Simulation summary

Within r2SCAN, Mn4Se5S in C2/m is found to have a first-neighbor distance r(Mn–Se) of 2.48 Å and a first-neighbor distance r(Mn–S) of 2.60 Å.
La2YSb3 in Immm was studied in r2SCAN+rVV10, where its imaginary part of the dielectric constant due to interband transitions at 0.5 eV equals 2.2, its imaginary part of the dielectric constant due to interband transitions at 0.75 eV equals 9.6, its imaginary part of the dielectric constant due to interband transitions at 1 eV equals 12, its imaginary part of the dielectric constant due to interband transitions at 1.25 eV equals 13, its imaginary part of the dielectric constant due to interband transitions at 1.5 eV equals 12 and its imaginary part of the dielectric constant due to interband transitions at 2 eV equals 10.
Within r2SCAN+rVV10, KSeH in R3m is found to have an in-plane (ab) electron effective mass of 0.34 m_e and an effective mass of electrons along the crystallographic c axis of 0.37 m_e.
Within r2SCAN, Rb10Au4S in R-3m is found to have a net magnetization of 0.17 μB/atom.
Within r2SCAN, NiSbAs in P2/m is found to have an average QTAIM atomic volume of Ni of 12.9 Å³, an average QTAIM atomic volume of Sb of 22.9 Å³ and an average QTAIM atomic volume of As of 20.3 Å³.
Within r2SCAN, TlGaGeF6 in C2 is found to have a 2p orbital population per F atom (occupied states) of 5.6 and a centre of gravity of the occupied F 2p states with respect to the top of the valence band of -3.36 eV.
Na3YbSi2O7 in P63/m was studied in r2SCAN, where its avg. Bader charge (Na) equals 0.88 e, its avg. Bader charge (Yb) equals 2.22 e, its avg. Bader charge (Si) equals 3.31 e and its avg. Bader charge (O) equals -1.64 e.
TlBiMnF6 in P-31c was studied in r2SCAN+U, where its Weiss temperature θ_W equals -1.3 K.
Within r2SCAN+rVV10, CsUSe3 in Pm-3m is found to have a centre of gravity of the occupied Se 4p states with respect to the top of the valence band of -2.07 eV.
Within r2SCAN+rVV10, NbNi2Te3 in P21/m is found to have an average interband dielectric loss factor ε″ over the 800–2500 nm band of 13.
Within r2SCAN, Fr2Ga2As2O7 in Imm2 is found to have a first-neighbor distance r(As–O) of 1.77 Å, a first-neighbor distance r(Ga–O) of 1.80 Å and a first-neighbor distance r(Fr–O) of 3.01 Å.
Y2RhAl3 in P63/mmc was studied in r2SCAN, where its average interband dielectric loss factor ε″ over the 800–2500 nm band equals 34.
KOsH2Br8 in P-1 was studied in r2SCAN+rVV10, where its effective hole mass for density of states calculations equals 3.7 m_e, its 300 K effective density of valence-band states N_V equals 1.8e+20 cm⁻³ and its energy offset ΔE to the next same-spin valence band equals 0.08 eV.
RbCdInCl6 in P312 was studied in r2SCAN+rVV10 shifted to the HSE06 gap, where its direct-transition absorption onset at α = 1 × 10⁴ cm⁻¹ equals 5.36 eV, its calculated absorption onset relative to the band gap equals 0.31 eV, its direct-transition absorption onset at α = 10 × 10⁴ cm⁻¹ equals 5.77 eV, its direct absorption coefficient at 589 nm equals 0.00 per μm and its limiting efficiency of a 0.5-micrometre-thick solar cell based on the direct absorption spectrum equals 0.0 %.
NaCuCo2F8 in Cmmm was studied in HSE06, where its calculated energy gap equals 0.52 eV.
GdZnAl in P63/mmc was studied in r2SCAN, where its Gd 5d partial density of states at the Fermi level per eV per Gd atom equals 0.73, its Gd 4f partial density of states at the Fermi level per eV per Gd atom equals 0.026, its Zn 3d partial density of states at the Fermi level per eV per Zn atom equals 0.014 and its Al 3p partial density of states at the Fermi level per eV per Al atom equals 0.37.